First-principles data

According to r2SCAN, an O atom (of a hydroxyl; neighbours In at 2.22 Å (which has 5 O), In at 2.30 Å (6 O), In at 2.45 Å (6 O); H at 0.986 Å; 0.99 Å from the defect) at interstitial H (charge +1; as a hydroxyl; nearest metals In at 2.6 Å, Ga at 2.6 Å, In at 2.6 Å, Ga at 2.6 Å and In at 2.9 Å) in amorphous indium gallium zinc oxide with an atomic ratio of In:Ga:Zn = 2:1:1 (remark: such values missed their lab check; a learned potential made the glass; includes a lasting rearrangement of the glass; the sign means little, as η is near 1) has a quadrupole coupling C_Q of ¹⁷O of 5.08 MHz and a field-gradient asymmetry η of 0.92. At the PBEsol + Kubo-Greenwood level, random substitution of tungsten by silicon in W [Im3̄m, cubic] (N_defects/N_sites = 3.0/100, static ions, directional average) (remark: not checked against measurements; spin-orbit coupling, which is left out, would probably raise it) shows a residual resistivity of 22.6 μΩ cm and a residual resistivity per defect concentration of 7.5 μΩ cm per % of sites. According to PBE0-D3(BJ)/SMD//B3LYP-D4 with no outer waters, the aqueous conversion of [Ga(C6H4O2)2(H2O)]⁻ (trigonal bipyramidal, singlet, ligand bound by 4 phenolic O) to [Ga(C6H4O2)2(H2O)2]⁻ (octahedral, singlet, ligand bound by 4 phenolic O) (balanced by liquid water; ligand, in any protonation state: catecholate) (remark: not checked against measurements) has a standard Gibbs energy change at 25 °C of 10.0 kJ/mol. According to B3LYP-D4/C-PCM with no outer waters, the aqueous species SiF₆²⁻ (S = 0 state in an octahedral environment) has a bond length from Si to F of 1.714 Å. At the B3LYP-D4/C-PCM with no outer waters level, aqueous [Ni(C2H3N3)(H2O)5]²⁺ (octahedral, triplet, ligand bound by 1 ring N, protonated at ring N; ligand, in any protonation state: 1,2,4-triazole) shows a bond length from Ni to the ligand's ring N of 2.047 Å, a shortest bond length from Ni to water of 2.099 Å and a longest bond length from Ni to water of 2.104 Å. At the HISS level, an interstitial O₂ molecule in amorphous In-Ga-Zn oxide (In:Ga:Zn = 2:3:1) (relative to O₂ gas with E_F at the conduction band minimum, for a void-adjacent site whose q = 0 configuration is triplet O₂ with neither O metal-bound) (remark: a learned potential made the glass; not checked against measurements, and a related check on crystals missed; without dispersion; one site in one model) shows a formation energy (charge 0) of 1.30 eV, a formation energy (charge -1) of 0.23 eV and a formation energy (charge -2) of -0.90 eV. At the ωB97M-V/SMD//B3LYP-D4 level, the second transition state in the aqueous cleavage of the Ge-N bond of Ge(OH)3-NHGe(OH)3 (a cluster model of the oxidised surface of a nitride of Ge) by HCl (3 further explicit waters, etchant at 1 mol/L, its parts already together, associative path; at this point: Ge-N breaks) shows a Ge-N Wiberg bond order (bond to the leaving group) of 0.19, an intrinsic atomic orbital charge on the central Ge of 1.59 e and an intrinsic atomic orbital charge on the leaving N of -0.94 e. At the HSE06-D3(BJ)//r2SCAN+rVV10 level, the reaction Hf(CH3COO)* + F* + CH3COOH(g) → Hf(CH3COO)2* + HF(g) at a top Hf atom (originally bonded to 6 F) on (100) HfF₄ (lateral cell area of 1.52 nm²) (remark: not checked against measurements) shows a reaction energy of the ligand's uptake of -0.49 eV. At the scalar-relativistic MP2 level, an isolated pair of neutral Cd and Te atoms (lowest electronic state found, relative to the separate atoms) (remark: not checked against measurements) shows an interaction energy (2.6 Å apart) of -0.653 eV. According to optB88-vdW//rev-vdW-DF2, a Rh₂Si(101) slab [Pnma, orthorhombic] (outer planes as cut: Rh/Si/Rh/Rh at depths of 0.0/0.4/0.6/0.8 Å, axes: 5.5 × 3.9 × 7.4 Å) (remark: not checked against measurements) has a surface energy of 2.34 J/m². According to r2SCAN+rVV10, GaN (wurtzite), B content 16.7% of cation sites (uniform switching path through layered-hexagonal, (0001) film, ε_biax = -2%, one quasirandom Ga₄₀B₈N₄₈ cell) (remark: not checked against measurements) has a switching barrier of 458.0 meV per formula unit and an energy of the reversed state relative to the start, with the dopants left in place of 5.1 meV per formula unit. At the PBEsol level, a 6-atom Cu cluster on Ir(111) (unreacted with the surface) (remark: the same calculation in r2SCAN+rVV10 missed its lab check) shows an energy of the heaped or upright form less the flat-lying form of 0.80 eV.